RPA+ on r2SCAN's orbitals run on Si2N2O, P migration by the interstitial mechanism, orthorhombic, charge -1 (remark: this method missed its lab check) finished: barrier height for migration in the [0 0 1] direction = 1.28 eV
r²SCAN run on SrCuF4 (space group I4/mcm) finished: computed Eg = 2.51 eV
r²SCAN run on LaY(AsO4)2 (space group I-4), (101) facet, top layer La, then O, from the bulk band edges finished: ionisation energy = 5.42 eV
r²SCAN run on Na2NbO2(AsO4) (space group C2/c), (100) facet, top layer half a plane of Na, then O, from the bulk band edges finished: E_vac − E_CBM = 2.24 eV
r²SCAN run on ferruccite (NaBF4) (space group Cmcm), (001) surface, ending in F over NaBF2, from the bulk band edges finished: ionisation energy = 9.89 eV
r²SCAN run on Co4Al3Ge (space group Pmmm), (001) facet, top layer CoGe, then Co finished: electron work function = 4.63 eV
r2SCAN with HSE06 band edges run on Li3NbO4 (space group P2/c), Nb-on-Li antisite (Nb(Li)), atomic position 2e: 0, 0.09, 0.25 (remark: further charges may be stable) finished: number of singly occupied orbitals in the +4 charge state = 0.00, number of singly occupied orbitals in the +3 charge state = 1, number of singly occupied orbitals in the +2 charge state = 0.00, number of singly occupied orbitals in the +1 charge state = 1, number of singly occupied orbitals in the 0 charge state = 0.00, number of singly occupied orbitals in the -1 charge state = 1
r2SCAN+U run on GeVO4 (space group I4_1md), (110) facet, top layer 2 O, then GeV finished: height of occupied surface states above the valence-band maximum (VBM) = 0.66 eV, mean in-plane tensile surface stress = 1.9 N/m